{"compound": "cubic Y2O3", "system": "pair made of germanium at the yttrium position and germanium at the yttrium position, charge 0, on the Y site with 6 O at 2.25 to 2.33 Å and the Y site with 6 O at 2.28 Å, atom: O with 1 Ge at 1.77 Å and 2 Y at 2.38 to 2.47 Å, 1.8 Å from the defect", "method": "PBEsol ΔSCF on r2SCAN geometries", "remark": "such values missed their lab check", "binding-energy shift of the O 1s photoemission peak from its position in the defect-free material [eV]": 0.44}
{"compound": "hexagonal La2O3", "space_group": "P-3m1", "system": "pair made of an oxygen-site vacancy and aluminum at the lanthanum position, charge -1, spin 1/2, on the O site with 4 La at a mean 2.39 Å, about Cs symmetry, nucleus: La with 7 O at 2.37 to 2.81 Å, 3.91 Å from the atom with the most spin", "method": "PBEsol on HSE06 geometries", "Voronoi atomic spin population ρ [electrons]": 0.045}
{"compound": "NaCl-type ZnO with 16.7% Li and 16.7% Sc substitution on the cation sublattice", "system": "zero external stress, random alloy modelled by one Zn32Li8Sc8O48 SQS", "method": "r²SCAN", "remark": "not checked against measurements", "a [Å]": 4.280}
{"compound": "IrCl(CO)3 adsorbed on Ir(111) precovered with 5.8 CO per nm²", "system": "1.03 nm² cell", "method": "r2SCAN+rVV10//rev-vdW-DF2", "remark": "the same calculation in rev-vdW-DF2 missed its lab check on clean surfaces; the layer rearranges into a higher form than its reference, and a lower one may exist", "adsorbate binding energy (negative = attractive) [eV]": -3.09}